Computed values

Crystal, Space group, Functional, Result
Mg3Pt6CoNi2, C2/m, PBEsol, D(E) averaged from about 0.4 eV below to about 0.4 eV above EF 0.840 states/eV per atom; spin polarization P close to the Fermi level -32.00 %; G_Hill 81.88 GPa; Young's modulus (Voigt–Reuss–Hill average) 214.3 GPa; max. Γ phonon freq. (computed cell) 369.2 cm^-1; largest local magnetic moment (spin contribution) 1.865 μB
IrSbTe, Pmn2_1, PBEsol, D(E) averaged from about 0.4 eV below to about 0.4 eV above EF 0.091 states/eV per atom; max. Γ phonon freq. (computed cell) 224.3 cm^-1